Q: What does r2SCAN+rVV10 give for a free-standing β-Ga$_{2}$O$_{3}$ (001) slab (C2/m phase) with 5 cation layers (indices defined for lattice constants 12.2, 3.0, 5.8 Å, nothing adsorbed) (remark: not checked against measurements)?
A: The absolute in-plane polar displacement of the cations with respect to the anions at mid-film is 0.053 angstrom and the absolute out-of-plane polar displacement of the cations with respect to the anions at mid-film is 0.008 angstrom.